Calculated properties

crystal  symmetry  system  functional  remark  result
(100)-oriented antimony oxysulfide surface  Cmc2<sub>1</sub>  7.7 Å film  rVV10  doubtful: it includes the strain energy of another functional's geometry  surface energy γ 0.45 J m-2
(10-10)-oriented Sc<sub>2</sub>Au<sub>4</sub>ZnGa surface  R-3m  5.3 Å film  r²SCAN  -  calculated band gap E<sub>g</sub> 0.00 eV
(100)-oriented La<sub>3</sub>Cu<sub>2</sub>Zn<sub>7</sub> surface  C2/m  8.8 Å film  LDA  doubtful: it includes the strain energy of another functional's geometry  surface energy γ 1.12 J m-2
Ag<sub>6</sub>GeSO<sub>8</sub>  I4<sub>1</sub>/amd  Te-on-Ag substitution (5-fold site), 1 in 12  PBEsol  -  ΔE<sub>sub</sub> -0.17 eV
SrAuAs  P-6m2  neutral O interstitial, 36-atom cell, from the pure elements  PBEsol  -  defect formation energy -2.38 eV
(110)-oriented vanadium nitride surface  I4<sub>1</sub>md  4.7 Å film  HISS  doubtful: it includes the strain energy of another functional's geometry  surface energy γ 3.30 J m-2
Ge7Si3  Cm  neutral Ge vacancy (site 2 of 7), 30-atom cell  r²SCAN  -  calculated E<sub>LUMO</sub> − E<sub>HOMO</sub> 0.000 eV
FePSe  P21/c  Te substituting for P, 1 in 12  r2SCAN+rVV10  doubtful: it includes the strain energy of another functional's geometry  ΔE<sub>sub</sub> 1.17 eV
Zr<sub>4</sub>TiZn  Cmmm  neutral vacancy on the Zr sublattice (site 1 of 2), 36-atom cell, from the pure elements  SevenNet-l3i5 (machine-learned potential)  -  defect formation energy 1.68 eV
LaAlGeO5  C2/c  neutral O vacancy (next to 2 Al), 32-atom cell  HSE06  -  largest displacement magnitude among host-lattice atoms 0.041 angstrom
Ti<sub>3</sub>Te  P1  Cl-on-Te substitution, 1 in 8  HSE06  -  ΔE<sub>sub</sub> 1.04 eV
SrAg<sub>2</sub>GeS<sub>3</sub>Se  P1  P-on-S substitution (site 3 of 3), 1 in 12  r²SCAN  -  calculated largest energy gap near the Fermi level 0.718 eV; calculated E<sub>LUMO</sub> − E<sub>HOMO</sub> 0.000 eV